gaseous CHFClBr⁻, doublet, in loosely held pieces, anion of: bromochlorofluoromethane by ωB97X-D3(BJ) => Hirshfeld spin population on the H atom 0.04, Hirshfeld spin population on the F atom 0.11, Hirshfeld spin population on the Cl atom 0.15, Hirshfeld spin population on the Br atom 0.01